Computed values

1. Pd3AuSb8 (space group R-3), Bi substituting for Sb (next to 1 Au, 2 Pd and 1 Sb), 1 in 16: DFT-HSE06 N(E) within ~0.4 eV of EF 0.292 states/eV per atom
2. CuBiSF2 (space group Cmcm), (110) surface, 14.7 Å film: r²SCAN+SOC calculated E_gap 2.07 eV
3. Ta8Ni3Pt (space group P422): DFT-PBEsol average volume per atom 15.7 Å3/atom
4. UCo4B (space group P6/mmm): DFT-PBEsol (remark: doubtful) N(E) within ~0.4 eV of EF 1.220 states/eV per atom, spin polarization near EF -31.80 %, largest on-site spin moment 1.092 μ_B
5. Ti2Co3Ni4Al5 (space group P4mm), Ir-on-Co substitution (site 2 of 3), doped with 16.7% iridium: DFT-PBEsol N(E) within ~0.4 eV of EF 0.702 states/eV per atom
6. Bi2O2S (space group C2/c), Pb-on-Bi substitution, substitution level 1/16: DFT-PBEsol lattice parameter a 9.790 angstrom, unit-cell parameter b 6.585 angstrom, unit-cell edge length c 6.808 angstrom, doped-site bond distance d_avg, averaged over the 3 nearest neighbours 2.424 angstrom, lattice volume change on a per-atom basis -0.568 %
7. Y2RuFe3 (space group P6_3/mmc), (10-10) surface plane, 8.7 Å thick film: DFT-PBEsol specific surface energy 1.62 J/m^2
8. BaCoO2 (space group P3_121), (10-10) surface plane, 6.6 Å thick film: GAM valence band maximum below the vacuum level 2.65 eV
9. RhPtNi2 (space group P4mm), (110) surface, 7.5 Å film: PET-OMat-S (machine-learned potential) specific surface energy 2.16 J/m^2
10. NiNbO4 (space group C2/m), (100) surface, 11.4 Å film: DFT-HSE06 calculated E_gap 0.00 eV
11. Nb5Ge3 (space group Fmmm): DFT-r2SCAN N(E) within ~0.4 eV of EF 0.406 states/eV per atom
12. Ca4GeTe2S3 (space group C2): TPSS (remark: doubtful) effective mass of electrons 0.47 m_e
13. LaOH (space group R-3m), (11-20) surface plane, 4.0 Å thick film: DFT-HSE06 separation of the film's two opposite outermost atomic planes 2.039 angstrom, shortest nearest-neighbor distance 2.207 angstrom
14. LiAuS2 (space group C2/m), (110) surface plane, 12.6 Å thick film: DFT-r2SCAN EA 4.99 eV
15. La2Au (space group Pnma), (001) surface plane, 18.8 Å thick film: HSE03 (remark: doubtful: it includes the strain energy of another functional's geometry) specific surface energy 0.81 J/m^2
16. Ti4In2CO (space group P-3m1): PBEsol+DMFT long-time d-shell moment in the paramagnet (maximum over sites) 0.250 μ_B, largest unscreened (instantaneous) d-shell local moment 1.635 μ_B